Calculated properties

Formula, Space group, System, Theory, Remark, Result
Ba₃Ni₄Pt₄Sr, Pmm2, -, DFT (r2SCAN), -, density of states within about 0.4 eV of the Fermi level 0.569 states/eV per atom; highest zone-centre vibration of the computed cell 172.0 cm⁻¹; energy of mixing from SrPtNi and BaPtNi in the Imma structure 6.827 meV/atom
HfN₆VW₄, P3m1, constrained to the HfTi₄VN₆ lattice, hybrid DFT (HSE06), -, density of states within about 0.4 eV of the Fermi level 0.402 states/eV per atom
MoSnTe₄, Pmmn, -, SCAN+rVV10, -, density of states within about 0.4 eV of the Fermi level 0.559 states/eV per atom
AlB2-type B₂Nb, P6/mmm, -, r²SCAN+SOC, -, density of states within about 0.4 eV of the Fermi level 0.330 states/eV per atom
Fe₃N₂, I4/mmm, -, DFT (r2SCAN), "not the ground state; doubtful: the cells may be in different spin or electronic states, so their differences needn't come from the stated change", density of states within about 0.4 eV of the Fermi level 0.873 states/eV per atom; largest spin moment on one atom 3.106 μB
Ag5Sn, R32, -, hybrid DFT (HSE06), -, density of states within about 0.4 eV of the Fermi level 0.243 states/eV per atom; highest zone-centre vibration of the computed cell 152.2 cm⁻¹
Mo3Rh5, Amm2, -, HISS+SOC, -, density of states within about 0.4 eV of the Fermi level 0.469 states/eV per atom
B₂Co₂MnNi, Fmm2, -, DFT (PBEsol), -, density of states within about 0.4 eV of the Fermi level 0.872 states/eV per atom; spin polarisation near the Fermi level -32.53 %; highest zone-centre vibration of the computed cell 561.3 cm⁻¹; largest spin moment on one atom 2.321 μB; energy of mixing from CoNiB and CoMnB in the Fmmm structure 38.78 meV/atom